First-principles data

r²SCAN+U+rVV10 run on CaMnI4 (calcium manganese iodide) (space group #12) finished: m_e* = 1.30 m0
r²SCAN+rVV10 run on RbBeGaBr4 (space group P21/m) finished: nearest-neighbour bond length d(Be–Br) = 2.17 Å, nearest-neighbour bond length d(Ga–Br) = 2.98 Å, nearest-neighbour bond length d(Rb–Br) = 3.36 Å
r²SCAN+rVV10 run on Ca2SnBi5 intermetallic (space group #65) finished: lightness (L*) = 90, CIELAB a* = 2, b* (CIELAB color) = 4, chroma in the CIE L*a*b* colour space = 5
DFT-r2SCAN run on BaBi2O6 (space group Fddd) finished: hole effective mass along b = 2.2 m0, m_h* along c = 2.2 m0, effective mass of holes in the a direction = 8.0 m0
DFT-r2SCAN run on Sc2Pt9Sb (space group P4/mmm) finished: volume-normalized absorption cross section of a small nanosphere in water (400–700 nm) = 8.3 μm²/μm³, volume-normalized absorption cross section of a small nanosphere in water (700–1350 nm) = 3.4 μm²/μm³
DFT-r2SCAN run on Sc5ZrAg4 intermetallic (space group #123) finished: ε_2 at 3 eV excluding the intraband (Drude) term = 9.1, ε_2 at 5 eV excluding the intraband (Drude) term = 5.0
r²SCAN+rVV10 run on C14H30O22S2Zn (space group #2) finished: m_e* = 7.60 m0
DFT-r2SCAN run on YPt3Sn (space group I4mm) finished: average volume of yttrium atoms by Bader partitioning = 15.3 Å³, average volume of platinum atoms by Bader partitioning = 21.6 Å³, average volume of tin atoms by Bader partitioning = 20.8 Å³
DFT-r2SCAN run on Ti2Mo2C3 (titanium molybdenum carbide) (space group #12) finished: ε′(633 nm) = 0.10, Im(ε) at 633 nm = 24
DFT-r2SCAN run on BaP4O11 (space group #14) finished: r²SCAN energy gap without spin-orbit interaction = 6.10 eV
DFT-r2SCAN run on Co2GaAl (space group Fm-3m) finished: mean combined spin moment of each Co atom and the polarization it induces = 0.48 μ_B
r²SCAN+rVV10 run on Li4ZnBr6 (lithium zinc bromide) (space group #9) finished: zinc 3d occupation number per atom = 10, VBM-referenced center of mass of the occupied Zn 3d partial DOS = -5.29 eV, bromine 4p occupation number per atom = 5.7, VBM-referenced center of mass of the occupied Br 4p partial DOS = -1.29 eV
DFT-r2SCAN run on Ti4Pt2O (space group Fd-3m) finished: Drude plasma frequency = 1.40 eV, rms band velocity at the Fermi level = 1.21 ×10⁵ m/s, interconnect figure of merit ρλ = 33.5 ×10⁻¹⁶ Ω m², spin polarization P of the electric current = 57 %
DFT-r2SCAN run on HfCuGa2 intermetallic (space group #63) finished: lightness (L*) = 75, CIELAB a* = 4, b* (CIELAB color) = -2, chroma in the CIE L*a*b* colour space = 4
DFT-r2SCAN run on Ca4P6O19 (space group #2) finished: average volume of calcium atoms by Bader partitioning = 12.1 Å³, average volume of phosphorus atoms by Bader partitioning = 2.8 Å³, average volume of oxygen atoms by Bader partitioning = 16.0 Å³
r²SCAN+rVV10 run on SnSb3Te6 (space group #8), Sn-119 Mossbauer data finished: Sn isomer shift δ (vs. CaSnO3 or SnO2) = 2.87 mm/s, Mössbauer quadrupole splitting of tin = -0.11 mm/s, principal EFG component V_zz at the Sn site = 1.28 ×10²¹ V/m², electric field gradient asymmetry η at the tin nucleus = 0.72